DFT results

InGaZnO4 in the amorphous state, O atom (bonded to 1 In, 1 Ga and 1 Zn; 3.37 Å from the defect) at interstitial H (charge +1; as a hydroxyl; nearest metals In at 2.3 Å, Ga at 2.4 Å, In at 2.5 Å, Ga at 2.6 Å and Ga at 2.9 Å) by r²SCAN (remark: not checked against measurements; a learned potential made the glass; without the cell's charged background, about 0.2 eV higher per unit of positive charge; with the core hole its sign may differ) → initial-state O 1s core-level binding energy shift relative to the O average in the defect-free film 0.05 eV, initial-state oxygen 1s core-electron binding energy minus that of the same atom without the defect 0.05 eV
In-Zn-O in the amorphous phase (In:Zn at. ratio 1:3), O atom (bonded to 4 Zn; 2.81 Å from the defect) at an O vacancy (charge 0; the missing O was bonded to 1 In and 3 Zn; nearest metals Zn at 1.7 Å, In at 1.9 Å, Zn at 1.9 Å, Zn at 2.2 Å and Zn at 3.0 Å) by r²SCAN (remark: not checked against measurements; a learned potential made the glass; it may ionize in a larger cell; with the core hole its sign may differ) → initial-state O 1s core-level binding energy shift relative to the O average in the defect-free film -0.18 eV, initial-state oxygen 1s core-electron binding energy minus that of the same atom without the defect 0.02 eV
amorphous mixed oxide of indium, gallium and zinc in the atomic proportions 2:1:3, O atom (bonded to 1 In and 3 Zn; 3.40 Å from the defect) at interstitial H (charge -1; as a hydroxyl; nearest metals Zn at 2.3 Å, Zn at 2.4 Å, Zn at 2.5 Å, In at 2.5 Å and Zn at 2.7 Å) by r²SCAN (remark: not checked against measurements; a learned potential made the glass; it may ionize in a larger cell; metals trap two of the electrons, and in HSE06 such forms are almost never as stable as charge +1; includes a lasting rearrangement of the glass; without the cell's charged background, about 0.2 eV higher per unit of positive charge; with the core hole its sign may differ) → initial-state O 1s core-level binding energy shift relative to the O average in the defect-free film -0.21 eV, initial-state oxygen 1s core-electron binding energy minus that of the same atom without the defect -0.38 eV
Ga-Zn-O in the amorphous phase (Ga:Zn at. ratio 1:2), O atom (bonded to 1 Ga and 3 Zn; 2.76 Å from the defect) at interstitial H (charge -1; as a hydroxyl; nearest metals Ga at 2.3 Å, Zn at 2.4 Å, Ga at 2.7 Å, Ga at 2.8 Å and Zn at 2.9 Å) by r²SCAN (remark: not checked against measurements; a learned potential made the glass; metals trap two of the electrons, and in HSE06 such forms are almost never as stable as charge +1; without the cell's charged background, about 0.2 eV higher per unit of positive charge; with the core hole its sign may differ) → initial-state O 1s core-level binding energy shift relative to the O average in the defect-free film 0.30 eV, initial-state oxygen 1s core-electron binding energy minus that of the same atom without the defect 0.13 eV
amorphous mixed oxide of indium, gallium and zinc in the atomic proportions 1:4:1, O atom (bonded to 1 In, 2 Ga and 1 Zn; 2.81 Å from the defect) at interstitial H (charge -1; as a hydroxyl; nearest metals Ga at 2.4 Å, Ga at 2.5 Å, In at 2.6 Å, Ga at 2.7 Å and In at 2.9 Å) by r²SCAN (remark: not checked against measurements; a learned potential made the glass; metals trap two of the electrons, and in HSE06 such forms are almost never as stable as charge +1; includes a lasting rearrangement of the glass; without the cell's charged background, about 0.2 eV higher per unit of positive charge; with the core hole its sign may differ) → initial-state O 1s core-level binding energy shift relative to the O average in the defect-free film 0.74 eV, initial-state oxygen 1s core-electron binding energy minus that of the same atom without the defect 0.21 eV